- V_Al near the Al0.5Ga0.5N/GaN(0001) interface, with the Al0.5Ga0.5N pseudomorphic, d = 3.5 Å into Al0.5Ga0.5N from interface 2, (000-1) N-face of GaN abutting Al0.5Ga0.5N, NN: 4 N: TASK (remark: one site in one model; a broken-symmetry spin state; the same calculation in HSE06 missed its lab check) spacing of the (q/q−1) and (q+1/q) charge transition levels, U_eff = ε(q/q−1) − ε(q+1/q), at q = 0 0.85 eV
- AlN(10-10) with 1 ML OH atop surface Al and 1 ML H atop surface N (one per site), band of the bend of OH bonded to Al and Hf (the higher in wavenumber of 2 such; one mode per cell) at the reacting site after the step O-H* + Hf(NMe2)4 → O-Hf(NMe2)3* + HNMe2, simulation cell of 0.9 nm²: DFT-PBEsol (remark: the product may have lower forms) ν̃_harm 1030 cm-1
- Hf1 O4 Zr1 (Pc, monoclinic), Mg at the Hf position paired with Ti at the Hf position, polar orthorhombic phase, Hf and Zr in alternate (001) planes, charge -1, spin 1/2, about C1 symmetry, nucleus: O with 1 Ti at 1.78 Å, 1 Zr at 2.22 Å and 1 Mg at 2.34 Å, 2.71 Å from the atom with the most spin: r2SCAN on HSE06 geometries (remark: this charge is never the stable one) CQ(¹⁷O) -0.67 MHz, spin density integrated over the atom's Voronoi cell 0.038 electrons
- Al1 Ga3 P4 (P-43m, cubic), Ni at the Ga position, ordered phase of the alloy: DFT-HSE06 (remark: this method missed its lab check on levels) zero-phonon line (ZPL) for hole capture at q = -2 1.66 eV, structural relaxation energy after a defect of charge -2 captures a hole 0.16 eV, average phonon energy for hole capture in charge state -2 30 meV, S (Huang–Rhys, lower bound) for h⁺ capture at q = -2 5.4, classical barrier ΔEb for non-radiative hole capture in the -2 charge state 3.43 eV, vertical emission energy for radiative hole capture by the -2 state 1.50 eV
- amorphous Ga2O3, O atom (bonded to 3 Ga; 2.91 Å from the defect) at an O vacancy holding one H (charge -1; as H on metal; the missing O was bonded to 3 Ga; nearest metals Ga at 1.9 Å, Ga at 1.9 Å, Ga at 2.0 Å, Ga at 2.6 Å and Ga at 3.2 Å): DFT-r2SCAN (remark: not checked against measurements; a learned potential made the glass; metals trap two of the electrons; without the cell's charged background, about 0.2 eV higher per unit of positive charge; with the core hole its sign may differ) initial-state O 1s core-level shift (CLS) from the mean O binding energy in the defect-free film 0.56 eV, initial-state oxygen 1s core-electron binding energy minus that of the same atom without the defect -0.09 eV
- α-Al2O3 (R-3c, rhombohedral), Ge at the Al position paired with Si at the Al position, charge -1, spin 1/2, about C3 symmetry, nucleus: Al with 6 O at 1.84 to 2.01 Å, 4.47 Å from the atom with the most spin, mean of 3 alike: PBEsol on HSE06 geometries (remark: this charge is never the stable one; the isotropic part lacks core polarization) isotropic component of the aluminum-27 hyperfine interaction 8.82 MHz, b(²⁷Al) = (A∥ − A_iso)/2 0.64 MHz
- Cd1 Te1 (F-43m, cubic), pure shear stress on the (110) plane in the [1-10] direction: DFT-r2SCAN (remark: past the first instability in r2SCAN) d(Cd–Te) of the most stretched bond at shear strain γ = 49% 2.893 Å, d(Cd–Te) of the most stretched bond at shear strain γ = 52.5% 2.908 Å, d(Cd–Te) of the most stretched bond at shear strain γ = 56% 2.926 Å, d(Cd–Te) of the most stretched bond at shear strain γ = 59.5% 2.948 Å, d(Cd–Te) of the most stretched bond at shear strain γ = 61.3% 2.959 Å, d(Cd–Te) of the most stretched bond at shear strain γ = 63% 2.971 Å
- m-ZrO2, Mn at the Zr position, charge +2, spin 1/2, about C1 symmetry, nucleus: O with 3 Zr at 2.06 to 2.14 Å, 5.3 Å from the atom with the most spin: r2SCAN on HSE06 geometries (remark: the ground state is unsure; may be spin-contaminated) CQ(¹⁷O) -0.88 MHz, spin density integrated over the atom's Voronoi cell -0.087 electrons